Calculated properties

r2SCAN+rVV10 run on trigonal Ba3 H2 O6 Si2 (space group No. 143) finished: density ρ = 4.13 g/cc, E_hull (compound itself excluded from the hull) = 114 meV per atom, cohesive energy of the solid = 5.52 eV atom⁻¹
r2SCAN meta-GGA run on orthorhombic In2 K1 Na1 Pb3 Th1 (space group No. 25) finished: density ρ = 8.06 g/cc, E_hull (compound itself excluded from the hull) = 96 meV per atom, cohesive energy of the solid = 2.91 eV atom⁻¹, density of states at the Fermi level = 0.54 per eV per atom
r2SCAN meta-GGA run on tetragonal Ga2 Ir5 Ta1 (space group No. 139) finished: density ρ = 18.50 g/cc, cohesive energy of the solid = 6.69 eV atom⁻¹, density of states at the Fermi level = 0.665 per eV per atom
r2SCAN meta-GGA run on BeSiB2N4 (space group Pmn21) finished: density ρ = 3.38 g/cc, E_hull (compound itself excluded from the hull) = 156 meV per atom, cohesive energy of the solid = 6.23 eV atom⁻¹
r2SCAN+rVV10 run on TiS2 (space group Pnma) finished: density ρ = 3.22 g/cc, E_hull (compound itself excluded from the hull) = 13 meV per atom, cohesive energy of the solid = 5.19 eV atom⁻¹; vs lab value: TiS2 (P-3m1): density = 3.22 g/cm³ (293 K), cohesive energy = 4.94 eV per atom (heats of formation)
r2SCAN meta-GGA run on rhombohedral N8 Pr5 Th3 (space group No. 166) finished: density ρ = 8.94 g/cc, E_hull (compound itself excluded from the hull) = 2 meV per atom, density of states at the Fermi level = 0.27 per eV per atom
r2SCAN meta-GGA run on monoclinic Ge1 O7 Zr3 (space group No. 15) finished: density ρ = 5.34 g/cc, E_hull (compound itself excluded from the hull) = 31 meV per atom, cohesive energy of the solid = 7.00 eV atom⁻¹
r2SCAN meta-GGA run on FePd (space group C2/m) finished: density ρ = 9.81 g/cc, E_hull (compound itself excluded from the hull) = 63 meV per atom, cohesive energy of the solid = 4.45 eV atom⁻¹, density of states at the Fermi level = 0.54 per eV per atom
r2SCAN+U run on trigonal Ni23 O24 Ru1 (space group No. 164) finished: density ρ = 6.89 g/cc, E_hull (compound itself excluded from the hull) = 46 meV per atom
r2SCAN+rVV10 run on Ba2SiS4 (space group Pnma) finished: density ρ = 3.94 g/cc, E_hull (compound itself excluded from the hull) = -36 meV per atom, cohesive energy of the solid = 5.00 eV atom⁻¹; vs lab value: density = 3.93 g/cm³ (orthorhombic, X-ray density)
r2SCAN+rVV10 run on monoclinic Cd1 Cl5 Tl3 (space group No. 12) finished: density ρ = 5.98 g/cc, E_hull (compound itself excluded from the hull) = 43 meV per atom, cohesive energy of the solid = 2.92 eV atom⁻¹
r2SCAN meta-GGA run on Au2Al3Pb (space group P-3m1) finished: density ρ = 9.04 g/cc, E_hull (compound itself excluded from the hull) = 28 meV per atom, cohesive energy of the solid = 3.76 eV atom⁻¹, density of states at the Fermi level = 0.33 per eV per atom
r2SCAN meta-GGA run on monoclinic Al2 Ga1 P3 (space group No. 9) finished: density ρ = 2.93 g/cc, E_hull (compound itself excluded from the hull) = 3 meV per atom, cohesive energy of the solid = 4.03 eV atom⁻¹
r2SCAN meta-GGA run on orthorhombic Ge1 Zr1 (space group No. 62) finished: density ρ = 7.23 g/cc, E_hull (compound itself excluded from the hull) = -27 meV per atom, cohesive energy of the solid = 5.66 eV atom⁻¹, density of states at the Fermi level = 0.17 per eV per atom
DFT (PBEsol) run on Na2B4N5H (space group Pnma) finished: density ρ = 2.01 g/cc
OFR2 run on orthorhombic Ge2 Pd9 Pt2 Te4 (space group No. 42) finished: density ρ = 10.66 g/cc, density of states at the Fermi level = 0.58 per eV per atom